BeZnGeTe4 (space group #82)
functional: DFT-HSE06
remark: without LO-TO splitting
top zone-centre optical mode: 456 1/cm

Al4AsSb3 (space group Amm2)
functional: DFT-PBEsol
remark: without LO-TO splitting
top zone-centre optical mode: 348 1/cm

Rb4KH5 (space group #166)
functional: DFT-r2SCAN
remark: without LO-TO splitting
top zone-centre optical mode: 756 1/cm

InGaAl4P2As4 (space group #8), using the InGaAl4P2Sb4 cell parameters
functional: DFT-r2SCAN
remark: without LO-TO splitting
top zone-centre optical mode: 344 1/cm

CaPd7 (space group #225)
functional: DFT-PBEsol
remark: without LO-TO splitting
top zone-centre optical mode: 268 1/cm

Al4P2AsSb (space group R3m), +3% biaxial strain in the (0001) plane
functional: DFT-r2SCAN
remark: without LO-TO splitting
top zone-centre optical mode: 432 1/cm

Sr2Li2HfSe5 (space group #12), (001)-plane biaxial strain: -1.5%
functional: DFT-PBEsol
remark: without LO-TO splitting
top zone-centre optical mode: 435 1/cm

NaMoCl6 (space group R-3), +3% uniaxial strain along [0001]
functional: PET-OMat-S (machine-learned potential)
remark: without LO-TO splitting
top zone-centre optical mode: 344 1/cm

Ge5SSe3Te (space group #160)
functional: PET-OMAD-S (machine-learned potential)
remark: without LO-TO splitting
top zone-centre optical mode: 242 1/cm

Bi2O2Te (space group #139)
functional: MACE-MPA-0 (machine-learned potential)
remark: without LO-TO splitting
top zone-centre optical mode: 398 1/cm

MgGeP2O8 (space group #12)
functional: r2SCAN+D3(BJ)-ATM
remark: without LO-TO splitting
top zone-centre optical mode: 1255 1/cm

NaGeH (space group #11)
functional: DFT-r2SCAN
remark: doubtful; without LO-TO splitting
top zone-centre optical mode: 1712 1/cm